Calculated properties

Within r²SCAN+rVV10, (cyclopentadienyl)tris(dimethylamido)zirconium adsorbed on bare (100) face of TiN (1.16 nm² cell) (remark: crowded by its periodic images) is found to have a minimum interatomic distance between Zr of the adsorbed molecule and N of the substrate surface of 2.37 angstrom, a minimum interatomic distance between N of the adsorbed molecule and Ti of the substrate surface of 2.25 angstrom, a maximum fractional increase in the molecule's Zr-N bond length upon adsorption of 13 % and a net Bader charge of the adsorbed molecule of -0.39 e.